Calculated properties

## Al,Y-codoped polar orthorhombic (Pca2_1) Hf0.5Zr0.5O2 with Al on 6.25% and Y on 6.25% of the cation sites and compensating vacancies on 3.12% of the O sites, stress-free, one quasi-random Hf14Zr14Al2Y2O62 cell
r²SCAN+rVV10 results
remark: not checked against measurements
a lattice parameter: 5.232 Å
lattice constant b: 5.050 Å
c-axis length: 5.063 Å

## surface-hydroxylated (0001) α-Al2O3 (areal density of bridging OH = 15.3 nm⁻²), C atom (in C3H8AlO2; bonded to H, O and 2 C) of the adsorbed product of the step O-AlMe(OiPr)* + H2O → O-Al(OH)(OiPr)* + CH4 (earlier: AlMe2(OiPr) monomer binds at O-H and loses Me as CH4), coverage 0.73 per nm²
HSE06 ΔSCF on r²SCAN+rVV10 geometries results
remark: its lab check passed, but had no case like this; the product may have lower forms
C 1s binding energy (referenced to the vacuum level of the adsorbate-free surface, calibrated to one measured line): 290.55 eV

## pristine Cu(111), reaction HfCp(NMe2)3 → C11H22HfN3* + H* (by C-H scission; HfCp(NMe2)3 = (cyclopentadienyl)tris(dimethylamido)hafnium) at a full inhibitor layer of 1-octanethiol (bound by OctSH → C8H17S* + ½ H2; 6.1 per nm²), less one molecule per cell,, 1.48 nm² cell
optB88-vdW//r²SCAN+rVV10 results
remark: not checked against measurements; a lower path may exist; a surface atom is drawn up, over an unknown barrier; from a constrained structure, not a true saddle
apparent activation energy relative to the separated reactants: 4.71 eV
E_a from the adsorbed state: 5.52 eV
increase in TS energy caused by the inhibitor, relative to the uninhibited surface, each at its best site: 5.24 eV

## elementary step Hf(NH2)Cl4* → Hf(NH)Cl4* + H* at the Hf/N-terminated (100) surface of HfN
harmonic transition-state theory on optB88-vdW//rev-vdW-DF2 results
remark: the same calculation in rev-vdW-DF2 missed its lab check on barriers; the program warned about an electronic state
log10 of the forward rate constant in s⁻¹ at 200 °C: -0.9
log10 of the forward rate constant in s⁻¹ at 300 °C: 1.5
log10 of the forward rate constant in s⁻¹ at 400 °C: 3.1
log10 of the backward rate constant in site⁻¹ s⁻¹ at 300 °C and unit coverages: -3.2

## free pair of neutral iron and lead atoms, lowest electronic state found, positive if the Pb end is positive
scalar-relativistic r²SCAN results
dipole moment μ at an interatomic distance of 0.8 Å: 1.21 D
dipole moment μ at an interatomic distance of 0.9 Å: -2.27 D
dipole moment μ at an interatomic distance of 1 Å: -0.96 D
dipole moment μ at an interatomic distance of 1.1 Å: 0.09 D
dipole moment μ at an interatomic distance of 1.2 Å: -1.01 D
dipole moment μ at an interatomic distance of 1.3 Å: -0.97 D

## regular O atom near the a-SiO2/a-InGaZnO4 interface (model 2), 3.4 Å into the amorphous InGaZnO4 from interface 2, total charge +1, reaction: O-H → H on another O, sought towards the channel's middle
HSE06 results
remark: one path at one site in one model; an end point may not be fully relaxed; the products have a lower arrangement; not checked against measurements
reverse activation energy: 1.02 eV
reaction energy: -0.50 eV

## dangling bond of N3≡Ga• type near the SiO2 interface with both polar faces of GaN, 0.7 Å into the GaN from interface 1, the Ga face, (0001), of GaN against SiO2, total charge 0, reaction: Ga• + H2 → Ga-H + H
LC-ωPBE results
remark: one path at one site in one model; the released atom ends up bonded, not free; the reactants have a lower arrangement; not checked against measurements
energy of the reaction-path starting point relative to the neutral dangling bond and H2 at infinite separation: 0.53 eV

## CoO (space group R3m, No. 160)
rev-vdW-DF2 results
remark: not checked against measurements; has imaginary modes; open d shells are described poorly without a U
G_f at 200 °C vs. solid Co and O2 gas at 1 bar (harmonic): -0.607 eV atom⁻¹
G_f at 300 °C vs. solid Co and O2 gas at 1 bar (harmonic): -0.570 eV atom⁻¹
G_f at 400 °C vs. solid Co and O2 gas at 1 bar (harmonic): -0.534 eV atom⁻¹

## Ru(cyclo[C(CH(CH3)2)CHCHC(CH2)CHCH])(chd) adsorbed on Ru(0001), chd: 1,3-cyclohexadiene
rev-vdW-DF2 results
remark: this method missed its lab check
formation energy relative to Ru(s), CH4(g) and H2(g): 11.84 eV

## amorphous phase of In-Ga-Zn-O with 1:3:2 cation stoichiometry, Ga atom (bonded to 4 O at 1.81 to 1.88 Å) (the higher in coupling of 2 such), defect-free, quenched sample 7
r²SCAN with semicore states results
remark: such values missed their lab check; a learned potential made the glass
⁷¹Ga quadrupole coupling constant (C_Q): -11.8 MHz

## reaction CoF(OH)(g) + e⁻ → CoF⁻(g) + OH(g)
B2GP-PLYP-D3(BJ)//ωB97X-D3(BJ) results
remark: not checked against measurements; an electronic state is unsure
thermochemical onset at 0 K: 2.83 eV

## rutile TiO2 (space group P4_2/mnm, No. 136), Cu-for-Ti substitution (Cu_Ti), charge -2, spin 1/2, about C2h symmetry, nucleus: Cu with 6 O at 1.97 to 2.10 Å, part of the defect and with the most spin
HSE06 results
remark: transition-metal guests' couplings missed their lab check; the orbital term is left out, and may be large
b(⁶³Cu) in A∥ = a + 2b: 292 MHz

## amorphous phase of In-Ga-Zn-O with 2:1:1 cation stoichiometry, In atom (neighbours O at 2.13, 2.20, 2.22, 2.33 and 2.34 Å; H at 1.75 Å; nearest metal Zn at 3.03 Å; 1.75 Å from the defect) at interstitial H (charge -1; as H on metal; nearest metals In at 1.8 Å, Ga at 2.6 Å, Zn at 2.7 Å, Zn at 2.7 Å and In at 2.7 Å)
r²SCAN results
remark: such values missed their lab check, which had only other elements; a learned potential made the glass; usually not the lowest form at this charge; includes a lasting rearrangement of the glass
nuclear quadrupole interaction constant C_Q(¹¹⁵In): -398 MHz
asymmetry parameter η of the electric field gradient tensor: 0.57

## free pair of neutral boron and palladium atoms, lowest electronic state found, relative to the separate atoms
scalar-relativistic ωB97M-V results
remark: not checked against measurements
interatomic potential energy U(r) at r = 0.9 Å: 51.79 eV
interatomic potential energy U(r) at r = 1 Å: 28.43 eV
interatomic potential energy U(r) at r = 1.1 Å: 14.95 eV
interatomic potential energy U(r) at r = 1.2 Å: 7.026 eV
interatomic potential energy U(r) at r = 1.3 Å: 2.319 eV
interatomic potential energy U(r) at r = 1.4 Å: -0.455 eV

## the gas-phase dissociative electron attachment e⁻ + CoCp2 → CoCp + Cp⁻
ωB97M-V//ωB97X-D3(BJ) results
remark: not checked against measurements; a ground state's spin is unsure
thermochemical onset at 0 K: 1.73 eV

## gas-phase dissociative electron attachment e⁻ + ZnHMe → ZnH⁻ + CH3
ωB97M-V//ωB97X-D3(BJ) results
remark: not checked against measurements
thermochemical onset at 0 K: 2.33 eV

## Si(111) with a monolayer of H (one on each outermost Si atom), etch step (*Si)3Si• + FNO(g) → (*Si)3SiF + NO(g) (the dangling bond taking F from FNO), 1.15 nm² cell
rev-vdW-DF2//r²SCAN+rVV10 results
remark: not checked against measurements
energy of adsorption before reaction (negative = favourable): -1.27 eV

## gaseous Li(OH), name: hydroxolithium
binary-encounter-Bethe (BEB) theory on Hartree-Fock orbitals with an ωB97M-V threshold results
remark: not checked against measurements
maximum total electron ionization cross section σ_max: 4.37 Å²
position of the maximum in the electron ionisation cross-section: 72 eV

## the gas-phase ion-pair formation e⁻ + CuCp(PMe3) → CuCp⁻ + PMe3⁺ + e⁻
B2GP-PLYP-D3(BJ)//ωB97X-D3(BJ) results
remark: not checked against measurements; a structure keeps a stray imaginary mode
thermochemical onset at 0 K: 9.32 eV

## Mo(NH2)(HF)F3 bound to the (001) face of β-Mo2N terminated by both molybdenum and nitrogen
RPBE//rev-vdW-DF2 results
remark: the same calculation in rev-vdW-DF2 missed its lab check
ΔE_form (ref. Mo(s), HF(g), NH3(g), H2(g)): -3.66 eV

## Cl-passivated Si0.5Ge0.5(100)-2×1 (1 Cl/dimer atom) at an added O coverage of 19.6 atoms nm⁻², 1.23 nm² cell
r²SCAN+rVV10 results
remark: a rebuilt layer, which a real surface needn't reach; one random arrangement of the alloy
Bader charge before modification (mean), lifted surface Si bonded to 4 added O: 0.48 e
mean Bader charge on the modified surface, lifted Si bonded to 4 added O: 3.36 e

## aqueous-phase silicon–nitrogen bond hydrolysis assisted by H3PO4 in silicon nitride modeled as the Si(NH2)(OH)2-NH2 cluster, 3 further explicit waters, etchant at 1 mol/L, associative path
r²SCAN-D4/SMD//B3LYP-D4 results
remark: this method missed its lab check; the change with temperature is unreliable; ωB97M-V's Si-N barriers are far below those from measured etch rates
base-10 logarithm of the per-bond Eyring rate in s⁻¹ at 80 °C and an etchant concentration of 1 mol L⁻¹: 8.5
base-10 logarithm of the per-bond Eyring rate in s⁻¹ at 160 °C and an etchant concentration of 1 mol L⁻¹: 9.4

## alpha-quartz GeO2, vacant Ge site (Va_Ge), charge -1, spin 1/2, about C1 symmetry, nucleus: O with 2 Ge at 1.74 to 1.75 Å, 2.87 Å from the atom with the most spin
HSE06 results
remark: this charge is never the stable one
¹⁷O Fermi contact term: -10.9 MHz
anisotropic ¹⁷O hyperfine coupling constant b (A∥ = a + 2b): -2.92 MHz
¹⁷O C_Q: -7.65 MHz
η_Q: 0.60
net spin within the atom's Voronoi cell: 0.016 electrons
spin-up minus spin-down s occupation in the atom's PAW sphere: 0.001 electrons

## interstitial H in a non-crystalline In-Ga-Zn mixed oxide (In:Ga:Zn = 5:1:6 by moles of metal), 162-atom sample no. 3
HSE06 (relaxed in HSE06) results
remark: a learned potential made the glass; the activation energy is too high, to judge by measurements
macroscopic migration barrier, highest saddle on the easiest long-range path minus deepest-site energy, q = +1: 1.30 eV

## amorphous phase of In-Ga-Zn-O with 5:1:3 cation stoichiometry, O atom (bonded to 2 In and 1 Zn; 3.80 Å from the defect) at an O vacancy holding two H (charge 0; as two H on metals; the missing O was bonded to 3 In and 1 Zn; nearest metals In at 1.9 Å, In at 2.5 Å, In at 2.5 Å, Zn at 2.6 Å and In at 3.6 Å)
HSE06 on r²SCAN geometries results
remark: such values missed their lab check; a learned potential made the glass
electric quadrupole coupling constant C_Q of the O-17 nucleus: 5.50 MHz

## [Sc(C2O4)(H2O)5]⁺ cation in water, capped trigonal prismatic, singlet, ligand bound by 2 carboxyl O; ligand, in any protonation state: oxalate
ωB97M-V/SMD//B3LYP-D4 with no outer waters results
HOMO level: -9.988 eV
LUMO level (possibly a diffuse orbital): 0.405 eV
implicit solvation energy: -565.3 kJ mol⁻¹
magnitude of the dipole moment with the center of mass as origin: 32.53 D

## CuAl (space group C2/m, No. 12), Ni-for-Cu substitution (Ni_Cu), the 4i Cu site whose nearest neighbor is Al at 2.49 Å, cell with β = 125°
RPBE + defect scattering theory results
remark: not checked against measurements
orientationally averaged specific residual resistivity (dilute limit): 0.994 μΩ cm per at.%

## amorphous SiO2 surface with an OH density of 4.1 nm⁻², tricarbonyl(cycloheptatriene)molybdenum adsorbed, 1.45 nm² cell
rev-vdW-DF2//r²SCAN+rVV10 results
remark: not checked against measurements; one patch of a glass that a learned potential made; the slab has a lower form
adsorption energy for molecular (undissociated) adsorption, negative if favourable: -1.04 eV

## free pair of neutral iodine and xenon atoms, lowest electronic state found, relative to the separate atoms
scalar-relativistic ωB97M-V results
remark: not checked against measurements
interatomic potential energy U(r) at r = 1.4 Å: 83.58 eV
interatomic potential energy U(r) at r = 1.5 Å: 60.02 eV
interatomic potential energy U(r) at r = 1.6 Å: 43.19 eV
interatomic potential energy U(r) at r = 1.8 Å: 22.89 eV
interatomic potential energy U(r) at r = 2 Å: 12.10 eV
interatomic potential energy U(r) at r = 2.2 Å: 6.232 eV

## amorphous In-Zn oxide (In:Zn = 1:3), In atom (with a share of the trapped electrons; neighbours O at 2.20, 2.21, 2.32 and 2.32 Å; nearest metal Zn at 2.87 Å; 1.9 Å from the defect) at an O vacancy (charge 0; the missing O was bonded to 1 In and 3 Zn; nearest metals Zn at 1.7 Å, In at 1.9 Å, Zn at 1.9 Å, Zn at 2.2 Å and Zn at 3.0 Å)
r²SCAN results
remark: a learned potential made the glass; it may ionize in a larger cell
change in atomic-sphere s occupancy Δn_s (same atom, with the defect minus without): 0.13

## amorphous Ta2O5, reaction Ta-O + NH3 → Ta-NH2 + H-O of one molecule with one Ta-O bond, at one 1.92 Å bond picked for a low product, with the attacked Ta bonded to 5 O, and the leaving O to 2 Ta at an angle of 153° to the bond
r²SCAN on r²SCAN+rVV10 geometries results
remark: the same calculation in r2SCAN+rVV10 missed its lab check on reaction energies; a learned potential made the glass; other bonds change too; the search is unsure in glasses with a metal; the attacked bond doesn't fully break
product-state energy with the free molecule plus empty glass as the zero of energy (negative = more stable): -0.34 eV

## free pair of neutral fluorine and cadmium atoms, lowest electronic state found, classical scattering by the repulsive part of the potential, by centre-of-mass energy
scalar-relativistic Hartree-Fock results
remark: not checked against measurements
σ_m at 100 eV: 3.16 Å²
σ_m at 300 eV: 1.84 Å²
σ_m at 1000 eV: 0.919 Å²
σ_m at 3000 eV: 0.426 Å²